First-principles data

* TiTaMoRh (110) (F-43m), 8.8 Å thick layer: r²SCAN+SOC surface energy σ 2.72 J m⁻²
* Zr4PtSi (P4/mcc), (101) surface, 8.3 Å film: DFT (r2SCAN) surface energy σ 1.89 J m⁻²
* EuIrSn2 (010) (Cmcm), 16.5 Å thick layer: DFT-PBEsol surface energy σ 0.82 J m⁻²
* CoPdP (100) (P4/nmm), 8.9 Å thick layer: hybrid DFT (HSE06) (remark: doubtful: it includes the strain energy of another functional's geometry) surface energy σ 1.83 J m⁻²
* Rb2CoF4 (001) (I4/mmm), 20.5 Å thick layer: MACE-MPA-0 (machine-learned potential) surface energy σ 0.05 J m⁻²
* Ag2SnSTe2 (Cmc21), (100) surface, 13.2 Å film: DFT (r2SCAN) surface energy σ 0.12 J m⁻²
* CsK2AsO4 (100) (I-42m), 6.4 Å thick layer: hybrid DFT (HSE06) surface energy σ 0.25 J m⁻²
* Mg3Gd (110) (Fm-3m), 5.1 Å thick layer: LDA (VWN) (remark: not the ground state; doubtful: it includes the strain energy of another functional's geometry) surface energy σ 0.90 J m⁻²